Simulation summary

Formula	Symmetry	Case	Functional	Remark	Smallest-magnitude principal value of the ²⁵Mg hyperfine tensor [MHz]	²⁵Mg principal hyperfine coupling constant of intermediate magnitude [MHz]	Largest-magnitude principal value of the ²⁵Mg hyperfine tensor [MHz]
polar orthorhombic HfO2	Pca2_1	Mg-on-Hf substitution adjacent to a Sc-on-Hf substitution, charge 0, spin 1/2, about C1 symmetry, nucleus: Mg with 7 O at 1.98 to 2.43 Å, part of the defect, 2.43 Å from the atom with the most spin	HSE06	a lower, rearranged state exists; the electron may be partly the host's own; the isotropic part lacks core polarization	0.44	1.16	1.18
4H-SiC	P63mc	Mg on Si's site next to P on Si's site, 4H polytype, charge +1, spin 1, on the quasi-cubic site of Si and the quasi-cubic site of Si, about C1 symmetry, nucleus: Mg with 4 C at 2.08 to 2.15 Å, part of the defect, 2.15 Å from the atom with the most spin	HSE06	the isotropic part lacks core polarization	5.61	6.03	11.3